DFT results

At the PET-OMat-S (machine-learned potential) level, manganese gallium nitride (#221) ((001) plane strained biaxially by +1.6%) shows a strain energy per atom of 3.938 meV atom⁻¹ and an average in-plane stress (tensile positive) of 3.265 GPa.

At the PBEsol level, SrCaTi2O6 (#99) ((001) plane strained biaxially by +2.4%) shows a strain energy per atom of 13.21 meV atom⁻¹ and an average in-plane stress (tensile positive) of 7.632 GPa.

According to PET-MAD-S 1.6+D3(BJ) (machine-learned potential), InGaSb2 (#156) (+1% [1-100] uniaxial strain) has a strain energy per atom of 0.650 meV atom⁻¹ and an axial stress under uniaxial loading (tensile positive) of 0.666 GPa.

According to MACE-MPA-0 (machine-learned potential), Fe (I4/mmm) (+1.6% biaxial strain in the (001) plane) (remark: doubtful) has a strain energy per atom of 1.239 meV atom⁻¹ and an average in-plane stress (tensile positive) of 0.990 GPa.

According to LDA, CaMgNH (#109) ((100) plane strained biaxially by +0.75%) has a strain energy per atom of 0.723 meV atom⁻¹ and an average in-plane stress (tensile positive) of 1.200 GPa.

At the PBE+D3(BJ) level, HfSnS4 (#164) ((0001) plane strained biaxially by +1.6%) shows a strain energy per atom of 5.379 meV atom⁻¹ and an average in-plane stress (tensile positive) of 2.443 GPa.

At the PBEsol level, Sc4InN5 (#12) (+1.6% [001] uniaxial strain) shows a strain energy per atom of 3.245 meV atom⁻¹ and an axial stress under uniaxial loading (tensile positive) of 5.891 GPa.

At the PET-OMAD-S (machine-learned potential) level, fluorite-type nickel disilicide (+2% [111] uniaxial strain) shows a strain energy per atom of 1.928 meV atom⁻¹ and an axial stress under uniaxial loading (tensile positive) of 2.473 GPa.

At the PBEsol level, CuGaPCl (#160) (+3% [0001] uniaxial strain) shows a strain energy per atom of 4.835 meV atom⁻¹ and an axial stress under uniaxial loading (tensile positive) of 2.687 GPa.

According to GFN1-xTB (tight binding), Ir7Ni (#12) ((100) plane strained biaxially by +2.4%) has a strain energy per atom of 17.53 meV atom⁻¹ and an average in-plane stress (tensile positive) of 6.710 GPa.

At the PET-OMAD-S (machine-learned potential) level, TaW2MoP4 (#8) ((001) plane strained biaxially by +0.8%) shows a strain energy per atom of 2.467 meV atom⁻¹ and an average in-plane stress (tensile positive) of 3.424 GPa.

According to GFN1-xTB (tight binding), Co4Ni4Si3Ge (#6) (+1% [010] uniaxial strain) has a strain energy per atom of 0.163 meV atom⁻¹ and an axial stress under uniaxial loading (tensile positive) of 0.470 GPa.

According to PBEsol, W3MoO12 (P4mm) (+0.75% biaxial strain in the (001) plane) (remark: doubtful) has a strain energy per atom of 2.044 meV atom⁻¹.

At the PET-OMAD-S (machine-learned potential) level, Sn3Ge (#115) (under biaxial strain of -2.4% in the (001) plane, other dimensions fixed) shows a strain energy per atom of 11.31 meV atom⁻¹ and an average in-plane stress (tensile positive) of -2.543 GPa.

At the PET-OMAD-S (machine-learned potential) level, 211 MAX phase vanadium aluminum carbide ((0001) plane strained biaxially by +2%) shows a strain energy per atom of 9.332 meV atom⁻¹ and an average in-plane stress (tensile positive) of 6.193 GPa.

At the MACE-MPA-0 (machine-learned potential) level, ZrTi3O8 (#3) (-1.6% [001] uniaxial strain) shows a strain energy per atom of 2.011 meV atom⁻¹ and an axial stress under uniaxial loading (tensile positive) of -3.596 GPa.

At the LDA level, TiO2(B) (C2/m) (-3% biaxial strain in the (001) plane) shows a strain energy per atom of 26.52 meV atom⁻¹ and an average in-plane stress (tensile positive) of -12.13 GPa.

According to PBE+D3(BJ), Sn2SSe3 (P3m1) (-2.25% biaxial strain in the (0001) plane) has a strain energy per atom of 10.35 meV atom⁻¹ and an average in-plane stress (tensile positive) of -3.047 GPa.

According to GFN1-xTB (tight binding), Ti8CN3 (#21) (under biaxial strain of +3.6% in the (001) plane, other dimensions fixed) has a strain energy per atom of 41.31 meV atom⁻¹ and an average in-plane stress (tensile positive) of 13.29 GPa.

According to PBE, In3GaAs2Sb2 (P-4m2) (+1.5% biaxial strain in the (001) plane) has a strain energy per atom of 2.688 meV atom⁻¹ and an average in-plane stress (tensile positive) of 0.882 GPa.

At the PBE level, R-Nb2O5 (C2/m) (-1% biaxial strain in the (001) plane) (remark: doubtful) shows a strain energy per atom of 3.379 meV atom⁻¹.

At the MACE-MPA-0 (machine-learned potential) level, lanthanum chromite (#167) (+1.5% [0001] uniaxial strain) shows a strain energy per atom of 1.528 meV atom⁻¹ and an axial stress under uniaxial loading (tensile positive) of 2.661 GPa.

At the MACE-MPA-0 (machine-learned potential) level, PtCo3Si4 (Amm2) (+1.5% biaxial strain in the (010) plane, other dimensions held) shows a strain energy per atom of 6.625 meV atom⁻¹ and an average in-plane stress (tensile positive) of 5.651 GPa.

At the GFN1-xTB (tight binding) level, Co3Ni2Si10 (#12) ([010] axis strained by +2%, remaining dimensions unchanged) shows a strain energy per atom of 3.468 meV atom⁻¹ and an axial stress under uniaxial loading (tensile positive) of 3.564 GPa.